Within G0W0@r²SCAN, with spin-orbit coupling where it matters, at 300 K, tetragonal Zn$_{5}$In$_{2}$Te$_{8}$ [I$\bar{4}$m2] (start: r²SCAN, carriers: electrons) is found to have a m*$_{DOS}$ (electrons, G0W0) of 0.21 m_e.

Within G0W0@r²SCAN, with spin-orbit coupling where it matters, at 300 K, 4H-SiC [P63mc] (start: r²SCAN, carriers: electrons) is found to have a m*$_{DOS}$ (electrons, G0W0) of 0.73 m_e.

Within G0W0@r²SCAN, with spin-orbit coupling where it matters, at 300 K, α-gallium sesquioxide (start: r²SCAN, carriers: electrons) is found to have a m*$_{DOS}$ (electrons, G0W0) of 0.25 m_e.